When orthorhombic NbW₂Mo₂ [Fmmm] is calculated with MACE-MPA-0 (machine-learned potential), the bulk modulus is 311 GPa.

When N substituting for O (site 1 of 3) in Ta2O5 [Cmmm] (1 in 20) is calculated with DFT-PBE, the total spin moment per cell is 1 Bohr magnetons and the maximum local spin moment is 0.661 Bohr magnetons.

We ran DFT-PBEsol on monoclinic MoAg(010) surface [P2₁/m] (10.2 Å thick) and found that its γ_surf is 2.08 J/m2.

When neutral antisite carbon on the nitrogen sublattice (C(N)) (site 1 of 2) in orthorhombic Ti₄CN₃ [Pmmm] (32 atoms per supercell, pure elements as reference) is calculated with DFT-PBE (remark: doubtful: it includes the strain energy of another functional's geometry), the formation enthalpy is 1.79 eV.

When β-Ga₂Se₃(010) surface (17.5 Å thick) is calculated with PBE0@PBE, the theoretical E_gap is 2.88 eV. In the lab, bulk Ga2Se3 (β, Cc) shows a band gap of 1.96 eV (300 K, indirect, electroabsorption).

When fluorite-type SrF₂(111) surface (16.9 Å thick) is calculated with DFT-PBEsol, the electron affinity χ is 1.39 eV.

We ran r2SCAN+D3(BJ) on a nanosheet of γ-InSe [R3m] (2-layer) and found that its directional harmonic mean hole mass ⟨1/mh*⟩⁻¹ is 2.944 mₑ.

When rhombohedral In₂Al₃P₄As(112̄0) surface [R3m] (6.0 Å thick) is calculated with DFT-PBEsol, the IP is 5.49 eV.

We ran DFT (LDA) on a nanosheet of CdI2-type GeI₂ [P3̄m1] (1-layer) (remark: doubtful) and found that its directional harmonic mean hole mass ⟨1/mh*⟩⁻¹ is 0.808 mₑ.

When Ga3As2P [I-4m2] is calculated with DFT-r2SCAN, the theoretical E_gap is 1.38 eV.

We ran DFT-PBEsol on a neutral Sn vacancy (site 2 of 2) in SnO2 [Cmmm] (under -2.4% of biaxial strain in the (110) plane, 24-atom cell) and found that its total spin moment per cell is 3.971 Bohr magnetons and its maximum local spin moment is 0.414 Bohr magnetons.

We ran PBE+D3(BJ) on In4Te2SeS [P3m1] and found that its unit-cell edge length a is 4.140 angstrom and its length of lattice vector c is 16.98 angstrom.